Computed values

tetragonal Y4Rh3Au (P4/mmm), neutral Y vacancy (V_Y) (8-fold site), 32-atom cell, chemical potentials of the pure elements by r2SCAN+SOC (remark: doubtful: it includes the strain energy of another functional's geometry) → formation enthalpy 3.59 eV
monoclinic TiMoNi4Si9 (Cm), neutral Ni vacancy (V_Ni) (site 4 of 4), 45-atom cell, chemical potentials of the pure elements by r2SCAN meta-GGA → formation enthalpy 2.46 eV